A (100) slab of CoPtGeSi (Pmn21) (film 8.7 angstroms in thickness) was studied in MACE-MPA-0 (machine-learned potential), where its surface energy equals 1.59 J/m². Within PET-OMat-S (machine-learned potential), the (010) surface of TiGe2 (Immm) (5.3 Å film) is found to have a surface energy of 1.32 J/m².